First-principles data

Compound, Space group, Method, Remark, E_f [eV/atom]
NbSn2S4Se2, "C2/m, No. 12", HSE06+D3(BJ), doubtful: it includes the strain energy of another functional's geometry, -0.65
CaScBi2, "R-3m, No. 166", DFT-r2SCAN, -, -0.83
ZrGeO4, "P21/c, No. 14", r2SCAN+rVV10, doubtful: it includes the strain energy of another functional's geometry, -2.78
MnP-type ZrTe, -, vdW-DF-cx, -, -0.92
NbSiC2, "Pmn21, No. 31", PET-OMat-S (machine-learned potential), -, 0.11
VWGe4, "P4/mmm, No. 123", rev-vdW-DF2, doubtful: it includes the strain energy of another functional's geometry, 0.04
Ca4AlGa3As4O4, Cm, MACE-MPA-0+D3(BJ) (machine-learned potential), -, -1.78
Ni2GaGe2, Pmmn, DFT-HSE06, doubtful: it includes the strain energy of another functional's geometry, -0.25
ordered AgZnAl0.25Ga0.75Te3, "P1, No. 1", DFT-HSE06, -, -0.47
ordered HgSe0.125Te0.875, "P-42m, No. 111", r2SCAN+SOC, -, -0.23
Hf5TiPdSb, "Pmm2, No. 25", LAK, doubtful: it includes the strain energy of another functional's geometry, -0.18
Zr5Se8, "R-3m, No. 166", DFT-PBEsol, -, -1.42
Hf4CuP, "P4/mcc, No. 124", DFT-r2SCAN, -, -0.57
Hf5Nb3In4, "Cm, No. 8", r2SCAN+D3(BJ)+SOC, doubtful: it includes the strain energy of another functional's geometry, -0.16
ordered Ba0.2Ca0.8Se, "C2/m, No. 12", DFT (LDA), doubtful: it includes the strain energy of another functional's geometry, -2.04
Rb2K2OBr2, "I4/mmm, No. 139", DFT (LDA), -, -1.82
LaNiBN, "P4/nmm, No. 129", DFT-PBEsol, -, -1.05
MnCo2Ni12, "C2/m, No. 12", DFT-PBEsol, -, 0.01
Ta4Ir, I4/m, PET-MAD-S 1.6 (machine-learned potential), -, -0.27
TiNbCN, "C2/m, No. 12", MACE-MPA-0 (machine-learned potential), -, -1.08
Ti8AgPdZn2, "I4/mmm, No. 139", DFT-HSE06, -, -0.23
full-Heusler ScPd2Pb, -, MACE-MPA-0 (machine-learned potential), -, -0.66
Ga5N2P3, "Imm2, No. 44", MACE-MPA-0 (machine-learned potential), -, -0.30
YNiCu, Pmma, DFT-r2SCAN, -, -0.30